Computed values

Crystal	Symmetry	Theory	Remark	Result	experimental value
ZrRhSn	P6̄2m, no. 189	r²SCAN	-	ωp 2.68 eV; √⟨v_F²⟩ 4.93 ×10⁵ m/s; product of electrical resistivity ρ and carrier mean free path λ 34.7 ×10⁻¹⁶ Ω m²; minimum plasma frequency 0.94 eV; largest principal plasma frequency 4.44 eV; ρ × λ (best axis) 12.8 ×10⁻¹⁶ Ω m²	-
LiSi (lithium monosilicide)	I4₁/a, no. 88	r²SCAN	-	average Bader charge of Li 0.86 e; average Bader charge of Si -0.86 e	-
MgNiAl₅	P4/mmm, no. 123	r²SCAN	-	average Bader charge of Mg 1.58 e; average Bader charge of Ni -3.63 e; average Bader charge of Al 0.41 e	-
Zr2AlSb3	P-4m2	r²SCAN	-	electric field gradient (EFG) Vzz at zirconium nuclei -1.61 ×10²¹ V/m²; Zr-site field-gradient asymmetry parameter 0.98; modulus of the zirconium nuclear quadrupole coupling e²Qq/h 6.84 MHz; highest NQR transition frequency for Zr 1.82 MHz; electric field gradient (EFG) Vzz at aluminum nuclei -3.57 ×10²¹ V/m²; Al-site field-gradient asymmetry parameter 0.00	-
NbVRh	Imma	r²SCAN	-	V/N 15 A^3/atom	-
Ti₃PO	Cmcm, no. 63	r²SCAN	-	(ρλ)_max (worst transport axis) 25.1 ×10⁻¹⁶ Ω m²	-
HfFeCo	Imma, no. 74	r²SCAN	-	average Bader charge of Hf 1.36 e; average Bader charge of Fe -0.49 e; average Bader charge of Co -0.88 e	-
Ca₄Ge₅Si₂	P2/m, no. 10	r²SCAN	-	(ρλ)_max (worst transport axis) 28.7 ×10⁻¹⁶ Ω m²	-
BiScCr₂O₆	R3, no. 146	r2SCAN+U	-	ab-plane hole mass 8.7 m_e; hole effective mass along [001] 2.5 m_e	-
LaCu₉Sn₄	I4/mcm, no. 140	r²SCAN	-	lanthanum 5d density of states at the Fermi energy per eV per lanthanum atom 0.62; lanthanum 4f density of states at the Fermi energy per eV per lanthanum atom 0.095; copper 3d density of states at the Fermi energy per eV per copper atom 0.066; tin 5s density of states at the Fermi energy per eV per tin atom 0.049; tin 5p density of states at the Fermi energy per eV per tin atom 0.27	-
Ca₃IrGa₃	C2/m, no. 12	r²SCAN	-	R(450 nm) 50 %; R(550 nm) 52 %; R(633 nm) 50 %; R(650 nm) 51 %	-
GdPdPtIn	P6₃mc, no. 186	r²SCAN	-	ΔEf -1.0 eV/atom	-
Sr₄LaZn₅	P4/mmm, no. 123	r²SCAN	-	magnetic moment on the lanthanum atom 0.11 Bohr magnetons	-
RaSrHfSnO₆	F4̄3m, no. 216	r²SCAN	-	distance between the nearest tin and oxygen atoms 2.07 Å; distance between the nearest hafnium and oxygen atoms 2.08 Å; distance between the nearest radium and oxygen atoms 2.93 Å; distance between the nearest strontium and oxygen atoms 2.93 Å	-
Y₂NiPdGa₄	Amm2, no. 38	r²SCAN	-	yttrium 4d density of states at the Fermi energy per eV per yttrium atom 0.63; nickel 3d density of states at the Fermi energy per eV per nickel atom 0.38; palladium 4d density of states at the Fermi energy per eV per palladium atom 0.15; gallium 4s density of states at the Fermi energy per eV per gallium atom 0.025; gallium 4p density of states at the Fermi energy per eV per gallium atom 0.26	-
vacancy-ordered double perovskite cesium hafnium bromide	-	r2SCAN+rVV10	-	theoretical band gap 3.6 eV	-
CrVO4-type iron(III) vanadate	-	r2SCAN+U	-	ΔEf -2.1 eV/atom	FeVO4 (P-1): formation enthalpy -277.72 kcal/mol (298 K)
Ti₃NbC₂P₂	P3m1, no. 156	r²SCAN	-	distance between the nearest titanium and carbon atoms 2.17 Å; distance between the nearest niobium and carbon atoms 2.23 Å; distance between the nearest titanium and phosphorus atoms 2.50 Å	-
Ca₃RhZn₂	Pnma, no. 62	r²SCAN	-	ωp 2.43 eV; √⟨v_F²⟩ 3.25 ×10⁵ m/s; product of electrical resistivity ρ and carrier mean free path λ 29.6 ×10⁻¹⁶ Ω m²; minimum plasma frequency 1.75 eV; largest principal plasma frequency 3.32 eV; ρ × λ (best axis) 17.8 ×10⁻¹⁶ Ω m²	-
BiIrS	P213	r²SCAN	-	bismuth 6s occupation number per atom 1.8; barycentre of the filled part of the Bi 6s band referenced to the valence band edge Ev -10.83 eV; bismuth 6p occupation number per atom 2.9; barycentre of the filled part of the Bi 6p band referenced to the valence band edge Ev -3.31 eV; iridium 5d occupation number per atom 8.0; barycentre of the filled part of the Ir 5d band referenced to the valence band edge Ev -2.46 eV	-
Y₂Co₂In	Cmmm, no. 65	r²SCAN	metallic, and in good metals electrons carry most of the heat	B/G ratio 1.84; longitudinal sound velocity 4.48 km/s; S-wave velocity VS 2.51 km/s; average elastic wave velocity vm 2.80 km/s; Debye temperature 302 K; minimum phonon thermal conductivity 0.69 W/(m K)	-
C₂₆H₂₄N₂O₆	P1̄, no. 2	r2SCAN+rVV10	-	electron band mass 6.20 m_e	-
SrHfBi₂	R3̄m, no. 166	r2SCAN+rVV10	-	hafnium 5d occupation number per atom 2.7; bismuth 6s occupation number per atom 1.7; normalized first moment of the occupied Bi 6s projected density of states about EF -10.95 eV; bismuth 6p occupation number per atom 4.2; normalized first moment of the occupied Bi 6p projected density of states about EF -2.45 eV	-
LaZr2Cu	P4mm	r²SCAN	-	lanthanum 5d occupation number per atom 2.5; normalized first moment of the occupied La 5d projected density of states about EF -1.41 eV; lanthanum 4f occupation number per atom 0.2; normalized first moment of the occupied La 4f projected density of states about EF -1.02 eV; zirconium 4d occupation number per atom 3.1; normalized first moment of the occupied Zr 4d projected density of states about EF -1.50 eV	-